## TaRuCoZn [F-43m, no. 216]
PBEsol+DMFT results
largest paramagnetic-state d-shell local moment at long times: 0.070 μ_B
largest instantaneous d-shell magnetic moment: 1.419 μ_B
quasiparticle mass enhancement: 1.240

## RhAsO4 [Cmmm]
PBEsol+DMFT results
largest paramagnetic-state d-shell local moment at long times: 0.000 μ_B
largest instantaneous d-shell magnetic moment: 1.021 μ_B

## TaMnIrRh [Pmmm, no. 47]
PBEsol+DMFT results
largest paramagnetic-state d-shell local moment at long times: 2.327 μ_B
largest instantaneous d-shell magnetic moment: 2.863 μ_B

## YTi2N3 [I4/mmm], on the lattice of YZr2N3
PBEsol+DMFT results
largest paramagnetic-state d-shell local moment at long times: 0.147 μ_B
largest instantaneous d-shell magnetic moment: 1.428 μ_B
quasiparticle mass enhancement: 1.277

## ScCoPtAg [Pmmm, no. 47]
PBEsol+DMFT results
largest paramagnetic-state d-shell local moment at long times: 0.877 μ_B
largest instantaneous d-shell magnetic moment: 1.569 μ_B
quasiparticle mass enhancement: 2.479

## Hf$_{2}$CrMn$_{3}$ [R-3m, no. 166], -0.75% uniaxial strain parallel to [1-100]
PBEsol+DMFT results
largest paramagnetic-state d-shell local moment at long times: 1.144 μ_B
largest instantaneous d-shell magnetic moment: 2.381 μ_B
quasiparticle mass enhancement: 2.176

## CsCl-type MnPd, +2.4% isotropic strain within the (001) plane
PBEsol+DMFT results
remark: not the ground state
largest paramagnetic-state d-shell local moment at long times: 3.990 μ_B
largest instantaneous d-shell magnetic moment: 4.066 μ_B

## FePt$_{2}$Rh [I-4m2, no. 119], external pressure of 4 GPa
PBEsol+DMFT results
largest paramagnetic-state d-shell local moment at long times: 2.687 μ_B
largest instantaneous d-shell magnetic moment: 2.893 μ_B